First-principles data

We ran MACE-MPA-0 (machine-learned potential) on NiCu$_{5}$Sn$_{2}$ (Amm2) and found that its incompressibility is 114 GPa.

When cubic CaZrF$_{6}$ (Fm$\bar{3}$m) is calculated with HSE06 hybrid DFT, the volume per atom is 20 A^3/atom.